Calculated properties

Task: estimate the HSE06 result for the neutral point defect V$_\text{Ga}$ (site 1 of 4) in Y$_{2}$AgGa$_{9}$ (P4/mmm) (24-atom cell).
Answer: density of states within about 0.4 eV of the Fermi energy 0.295 states/eV per atom

Q: What does LDA+U+SOC give for Gd substituting for Cd in CdO (Fm-3m) (1 in 16)?
A: The density of states within about 0.4 eV of the Fermi energy is 0.039 states/eV per atom, the total spin moment per cell is 6.952 μB, the largest local magnetic moment (spin contribution) is 6.806 μB and the largest magnitude of the atomic orbital moment μ$_{L}$ is 0.014 μB.

Task: estimate the HSE06 result for Pt$_{3}$Ag$_{3}$Te$_{8}$ (R$\bar{3}$m).
Answer: density of states within about 0.4 eV of the Fermi energy 0.403 states/eV per atom

Task: estimate the r²SCAN result for the neutral point defect V$_\text{Mn}$ in Nb$_{2}$Mn$_{3}$Ge (R$\bar{3}$m) (24-atom cell).
Answer: density of states within about 0.4 eV of the Fermi energy 0.885 states/eV per atom, electron spin polarization in an energy window around E$_{F}$ 2.39 % and largest local magnetic moment (spin contribution) 2.735 μB